r2SCAN gives Sr₂RhPtIn₄ (Amm2) an elastic tensor component C44 of 27.3 GPa, an elastic tensor component C55 of 29.1 GPa and an elastic tensor component C66 of 53.8 GPa.